Calculated properties

Rb2Ni2PdS4 (rubidium nickel palladium sulfide) [Fmmm, #69] by r2SCAN shifted to the HSE06 gap => refractive index at 589 nm (along a) 2.66, refractive index at 589 nm (along b) 2.82, refractive index at 589 nm (along c) 2.64
PdCr3S6 [R-3] by r2SCAN => nearest neighbours (Cr–S) 2.36 Å, nearest neighbours (Pd–S) 2.46 Å
intermetallic Ni2PdPt [Cmmm, #65] by HSE06 => calculated band gap 0.0 eV
CaB5O8(OH)·H2O [P21/c] by r2SCAN+rVV10 => energy above hull 8 meV/atom, cohesive energy 6.04 eV/atom, density 2.39 g/cm³
CuMnSeS [R3m, #160] by r2SCAN => electrons per atom (filled shells, Cu 3d) 9.6, band centre from the Fermi level (filled shells, Cu 3d) -2.40 eV, electrons per atom (filled shells, Mn 3d) 5.3, band centre from the Fermi level (filled shells, Mn 3d) -2.82 eV, electrons per atom (filled shells, Se 4p) 4.8, band centre from the Fermi level (filled shells, Se 4p) -3.07 eV
ScHfAu2 [P4/mmm] by r2SCAN => resistivity times mean free path along worst axis 9.67 ×10⁻¹⁶ Ω m²
intermetallic SrIrZn2 [Cmcm, #63] by r2SCAN => unscreened plasma energy of free electrons 4.32 eV, least unscreened plasma energy over polarisations 2.81 eV, lowest plasmon 10.18 eV, plasmonic quality −ε1/ε2 at 633 nm 0.31, sunlight absorbed by an opaque piece 42 %, daylight through a 10 nm film 27 %
Ag4In5 [C2/m] by r2SCAN => absorption of a small sphere in water (400 to 700 nm) 8.0 μm²/μm³, absorption of a small sphere in water (700 to 1350 nm) 2.1 μm²/μm³